MACE-MPA-0 (machine-learned potential) gives the (10-10) surface of AuCuSn2 (space group P-3m1) (14.7 Å film) a surface energy of 0.54 J/m2.

SCAN predicts that the (100) surface of InGa2Al2P5 (space group Imm2) (5.9 Å film) (remark: doubtful: it includes the strain energy of another functional's geometry) has a surface energy of 0.99 J/m2.

PET-OMat-S (machine-learned potential) gives the (11-20) facet of Cd1 Hg1 S1 Te1 (space group P3m1) (4.4 Å film) a surface energy of 0.09 J/m2.

Experimentally, Pd (fcc, Fm-3m) has a mean surface energy of 2.1 J/m². PET-OMat-S (machine-learned potential) gives the (111) facet of face-centered cubic Pd (9.1 Å film) a surface energy of 1.27 J/m2.

LDA gives the (100) surface of CaCo2P2 (space group I4/mmm) (3.8 Å film) a surface energy of 1.76 J/m2.

PBEsol predicts that the (100) facet of cesium palladium iodide (Cs2PdI6) (space group I4/mmm) (17.7 Å film) has a surface energy of 0.13 J/m2.

SevenNet-l3i5 (machine-learned potential) predicts that the (11-20) facet of gallium aluminum nitride (GaAlN2) (space group P3m1) (4.8 Å film) has a surface energy of 1.97 J/m2.

r2SCAN predicts that the (11-20) facet of intermetallic SrCu2Ga (space group R-3m) (8.4 Å film) (remark: doubtful: it includes the strain energy of another functional's geometry) has a surface energy of 1.05 J/m2.

PBE predicts that the (010) facet of C54-TiSi2 (6.2 Å film) has a surface energy of 1.84 J/m2.

PBE gives the (010) facet of beta-WP2 (22.3 Å film) (remark: doubtful: it includes the strain energy of another functional's geometry) a surface energy of 1.41 J/m2.

PET-MAD-S 1.6 (machine-learned potential) predicts that the (100) facet of C2 Ge1 Si3 (space group I-4m2) (8.1 Å film) has a surface energy of 1.52 J/m2.

SCAN predicts that the (010) facet of gallium aluminum arsenide (Ga3AlAs4) (space group Cm) (10.2 Å film) (remark: doubtful: it includes the strain energy of another functional's geometry) has a surface energy of 0.66 J/m2.